Al3InP2Sb2 (Cm), (010) surface, 8.4 Å film by HSEsol → theoretical smallest direct gap 1.917 eV